First-principles data

formula, symmetry, theory, remark, highest phonon wavenumber at q = 0 (without LO–TO splitting) [cm-1]
ordered Ga0.2Al0.8As, No. 44, DFT (LDA), without LO-TO splitting, 367